formula  case  method  remark  result
O vacancy with added H near the interface of orthorhombic Hf₀.₅Zr₀.₅O₂(100) on amorphous Al₂O₃  0.0 Å into the amorphous Al2O3 from interface 1  TASK  one site in one model; the same calculation in HSE06 missed its lab check  Fermi energy, from the orthorhombic Hf₀.₅Zr₀.₅O₂ VBM, at which charge states +1 and -1 are equally stable 4.69 eV
interstitial O near the orthorhombic Hf₀.₅Zr₀.₅O₂(100)/amorphous SiO₂ interface  0.5 Å into the amorphous SiO2 from interface 2, bonded to 1 O + 1 Zr at charge 0, bonded to 1 Hf + 1 Si + 1 Zr at charge -2  HISS  one site in one model; the same calculation in HSE06 missed its lab check  Fermi energy, from the orthorhombic Hf₀.₅Zr₀.₅O₂ VBM, at which charge states 0 and -2 are equally stable 2.22 eV